Simulation summary

crystal; symmetry; system; method; remark; result
As2BaCu6; P4/mmm; -; r2SCAN+SOC; -; D(E) averaged from about 0.4 eV below to about 0.4 eV above EF 0.277 states/eV per atom
Mg2Ni3As; P63/mmc; -; PBEsol; -; atomic volume 13 Å³/atom
ordered Zr0.75Ti0.25N; I4/mmm; (100) surface plane, 6.7-Å-thick slab; r2SCAN; -; "mean NN distance 2.180 Å; film thickness measured between the outermost atomic centers 4.660 Å; minimum nearest-neighbour distance 2.026 Å"
Co4Ni3Ag; P-4m2; neutral Ni vacancy (next to 4 Ag, 4 Co and 4 Ni), 32-atom cell; PBEsol; -; "D(E) averaged from about 0.4 eV below to about 0.4 eV above EF 1.150 states/eV per atom; spin polarization P close to the Fermi level -63.22 %; cell spin magnetic moment 32.87 μB; largest single-site spin moment (m_max) 1.753 μB"
AlNOZn; Pca21; C_N, 1 out of 8; r2SCAN; -; energy of substitution 4.6 eV
BNi2Rh4Ti2; I4/mmm; (101) surface plane, 4.4-Å-thick slab; r2SCAN+rVV10; -; D(E) averaged from about 0.2 eV below to about 0.2 eV above EF 1.294 states/eV per atom
BiLaNi; F-43m; (110) surface plane, 7.0-Å-thick slab; r2SCAN+rVV10; -; surface energy 1.2 J/m^2
CuMoPt2; P4/mmm; (110) surface plane, 7.8-Å-thick slab; LDA; doubtful: it includes the strain energy of another functional's geometry; surface energy 2.8 J/m^2
Cu9NiPt2; P-3m1; (0001) surface plane, 6.3-Å-thick slab; HSE06; doubtful; work function φ 4.8 eV
GeHf; Fm-3m; -; PET-MAD-S 1.6 (machine-learned potential); -; atomic volume 20 Å³/atom
ordered Ba0.75Sr0.25; P-6m2; -; HSE06; -; calculated band-gap energy 0.0 eV
AgO8ScTe2; Cmmm; (100) surface plane, 10.1-Å-thick slab; PBEsol; -; surface energy 1.4 J/m^2